Simulation summary

1. Bi3Te2Se2 in C2/m, (100) surface: r2SCAN+rVV10 surface energy 0.31 J/m^2